Calculated properties

* Zn at the Σ11 (113)[1-10] symmetric tilt grain boundary in fcc Al, 1.08 solute atoms per nm²: DFT-r2SCAN (remark: this method missed its lab check) minimum segregation energy over all sites, relative to the most stable bulk Al site (negative if bound) -0.07 eV